a-InGaZnO₄, O atom (neighbours Ga at 1.78 Å (which has 3 O), Zn at 1.94 Å (5 O), Zn at 2.05 Å (6 O); 2.83 Å from the defect) at an O vacancy (charge +1; the missing O was bonded to 1 In, 1 Ga and 2 Zn; nearest metals Ga at 1.9 Å, Zn at 2.2 Å, Zn at 2.3 Å, In at 2.5 Å and Zn at 3.3 Å) by HSE06 on r2SCAN geometries (remark: a learned potential made the glass; it may ionize in a larger cell; this form is never the stable one in HSE06) → net s spin on the atom (in its PAW sphere) 0.005 electrons, net p spin on the atom (in its PAW sphere) 0.047 electrons
amorphous In-Ga-Zn oxide (In:Ga:Zn = 2:3:1), In atom (neighbours O at 2.10, 2.12, 2.13, 2.25 and 2.27 Å; nearest metal Ga at 3.09 Å; 4.74 Å from the defect) at an O vacancy (charge +1; the missing O was bonded to 1 In, 1 Ga and 1 Zn; nearest metals In at 1.9 Å, Zn at 2.3 Å, Ga at 2.6 Å, In at 3.0 Å and In at 3.2 Å) by DFT-r2SCAN (remark: a learned potential made the glass; this form is never the stable one in HSE06) → net s spin on the atom (in its PAW sphere) 0.003 electrons, net p spin on the atom (in its PAW sphere) 0.001 electrons, net d spin on the atom (in its PAW sphere) 0.000 electrons
a-In–Ga–Zn–O with cation ratio In:Ga:Zn = 1:1:4, In atom (neighbours O at 2.09, 2.11, 2.24, 2.34 and 2.49 Å; nearest metal Zn at 2.94 Å; 1.93 Å from the defect) with the most spin in its sphere at an O vacancy (charge +1; the missing O was bonded to 1 In, 1 Ga and 1 Zn; nearest metals In at 1.9 Å, Zn at 2.2 Å, Ga at 2.8 Å, Zn at 3.1 Å and Zn at 3.3 Å) by LAK on r2SCAN geometries (remark: a learned potential made the glass; it may ionize in a larger cell; this form is never the stable one in HSE06) → net s spin on the atom (in its PAW sphere) 0.131 electrons, net p spin on the atom (in its PAW sphere) 0.058 electrons, net d spin on the atom (in its PAW sphere) 0.002 electrons
a-Ga-Zn-O (cation ratio Ga:Zn = 2:1), Zn atom (neighbours O at 1.92, 1.97, 2.00 and 2.02 Å; nearest metal Zn at 3.08 Å; 4.44 Å from the defect) at an O vacancy (charge +1; the missing O was bonded to 2 Ga and 1 Zn; nearest metals Ga at 1.9 Å, Zn at 2.3 Å, Ga at 2.4 Å, Ga at 2.9 Å and Ga at 3.3 Å) by DFT-r2SCAN (remark: a learned potential made the glass; this form is never the stable one in HSE06) → net s spin on the atom (in its PAW sphere) 0.005 electrons, net p spin on the atom (in its PAW sphere) 0.003 electrons, net d spin on the atom (in its PAW sphere) 0.002 electrons